- polar orthorhombic (Pca21) ZrO2 with Ge on 3.12% of the cation sites, fully relaxed, single Zr31GeO64 SQS: r²SCAN+rVV10 mean Ge charge state from Bader partitioning, positive for electron loss 2.50 e, mean Zr charge state from Bader partitioning, positive for electron loss 2.69 e, mean O charge state from Bader partitioning, positive for electron loss -1.34 e
- tetragonal (P42/nmc) Hf0.5Zr0.5O2 with Ge on 6.25% of the cation sites and uncompensated vacancies on 3.12% of the O sites, stress-free, one quasi-random Hf15Zr15Ge2O62 cell: r²SCAN+rVV10 mean Ge charge state from Bader partitioning, positive for electron loss 1.34 e, mean Hf charge state from Bader partitioning, positive for electron loss 2.73 e, mean Zr charge state from Bader partitioning, positive for electron loss 2.69 e, mean O charge state from Bader partitioning, positive for electron loss -1.35 e
- polar orthorhombic (Pca21) ZrO2 with Ge on 6.25% of the cation sites, (111) film, +2% biaxial strain, one Zr30Ge2O64 SQS: r²SCAN+rVV10 (remark: the polar phase is strongly distorted) mean Ge charge state from Bader partitioning, positive for electron loss 2.52 e, mean Zr charge state from Bader partitioning, positive for electron loss 2.69 e, mean O charge state from Bader partitioning, positive for electron loss -1.34 e
- antipolar orthorhombic (Pbca) Hf0.5Zr0.5O2 with Ge on 6.25% of the cation sites, clamped to the polar phase's (001) plane at +3% biaxial strain, in its own lowest orientation, one quasi-random Hf15Zr15Ge2O64 cell: r²SCAN+rVV10 mean Ge charge state from Bader partitioning, positive for electron loss 2.45 e, mean Hf charge state from Bader partitioning, positive for electron loss 2.73 e, mean Zr charge state from Bader partitioning, positive for electron loss 2.69 e, mean O charge state from Bader partitioning, positive for electron loss -1.35 e
- layer-doped antipolar Pbca ZrO2 (12.5% Ge on a cation basis, filling in turn neighboring cation planes whose normal is the polar phase's b axis), no applied stress or strain, modeled with a Zr28Ge4O64 cell: r²SCAN+rVV10 mean Ge charge state from Bader partitioning, positive for electron loss 2.50 e, mean Zr charge state from Bader partitioning, positive for electron loss 2.69 e, mean O charge state from Bader partitioning, positive for electron loss -1.33 e
- monoclinic Hf0.5Zr0.5O2, space group P21/c, with Ge on 3.12% and Ti on 3.12% of cation sites, fully relaxed, single Hf15Zr15GeTiO64 SQS: r²SCAN+rVV10 mean Ge charge state from Bader partitioning, positive for electron loss 2.51 e, mean Hf charge state from Bader partitioning, positive for electron loss 2.72 e, mean Zr charge state from Bader partitioning, positive for electron loss 2.68 e, mean Ti charge state from Bader partitioning, positive for electron loss 2.35 e, mean O charge state from Bader partitioning, positive for electron loss -1.34 e